Within optB88-vdW//rev-vdW-DF2, CH3CH2I* → C2H5* + I* on Ru(0001) at a TMM precoverage of 2.9 nm⁻² (1.02 nm² cell, tmm: trimethylenemethane) (remark: the same calculation in rev-vdW-DF2 missed its lab check on clean surfaces' barriers; it binds differently on the clean surface) is found to have a transition-state destabilization relative to the clean surface, both energies referenced to the gas (positive = less stable) of 1.95 eV.
Within r2SCAN+rVV10//rev-vdW-DF2, the reaction CH3CH(CH3)OH* → CH3CH(CH3)O* + H* on Ir(111) precovered with 1.9 (MeCp) per nm² (1.61 nm² cell) (remark: the same calculation in rev-vdW-DF2 missed its lab check on clean surfaces' barriers; it binds differently on the clean surface; the clean surface's cell may differ in width) is found to have a transition-state destabilization relative to the clean surface, both energies referenced to the gas (positive = less stable) of 0.13 eV.
RhCl(PF3)2* → Rh(PF3)2* + Cl* on Rh(211) precovered with 5.6 Cl/nm² (simulation cell of 1.78 nm² in the surface plane) was studied in optB88-vdW//rev-vdW-DF2 (remark: the same calculation in rev-vdW-DF2 missed its lab check on clean surfaces' barriers; the saddle has no imaginary mode on a rigid slab; the clean surface's value is doubtful), where its transition-state destabilization relative to the clean surface, both energies referenced to the gas (positive = less stable) equals 1.42 eV.